{"compound": "I-42d CaGeN2(001) on I41/a CaZnF4(001), fit 2", "method": "r2SCAN+rVV10", "interface separation energy [J/m²]": 2.04, "shortest distance across the interface [Å]": 1.92, "dipole-induced potential shift at the interface [eV]": -0.983}
{"compound": "Fm-3m Pt(111) on P4/nmm CuMnAs(100), fit 3", "method": "r2SCAN+rVV10", "interface separation energy [J/m²]": 3.48, "shortest distance across the interface [Å]": 2.47, "V_CPD [eV]": 1.55}
{"compound": "Pb3O4(100)/SnO2(110) interface", "method": "r2SCAN+rVV10", "interface separation energy [J/m²]": 0.741, "shortest distance across the interface [Å]": 2.09, "dipole-induced potential shift at the interface [eV]": -0.678}
{"compound": "RuSi(100)/NaH(100) interface", "method": "r2SCAN+rVV10", "interface separation energy [J/m²]": 1.47, "shortest distance across the interface [Å]": 1.74, "dipole-induced potential shift at the interface [eV]": 2.14}
{"compound": "Sc2Te3(001)/YNiBi(110) interface", "method": "r2SCAN+rVV10", "interface separation energy [J/m²]": 1.07, "shortest distance across the interface [Å]": 2.56, "dipole-induced potential shift at the interface [eV]": 0.844}
{"compound": "Ag(111)/SiC(110) (F-43m) interface", "method": "r2SCAN+rVV10", "remark": "this method failed a lab check: work of separation", "interface separation energy [J/m²]": 1.86}
{"compound": "NdB3O6(10-1)/Si(110) interface, coincidence cell 2", "method": "r2SCAN+rVV10", "interface separation energy [J/m²]": 0.582, "shortest distance across the interface [Å]": 1.84, "dipole-induced potential shift at the interface [eV]": -1.01}
{"compound": "MgI2(0001)/SrO(100) interface", "method": "r2SCAN+rVV10", "interface separation energy [J/m²]": 0.252, "shortest distance across the interface [Å]": 3.57, "dipole-induced potential shift at the interface [eV]": -0.147}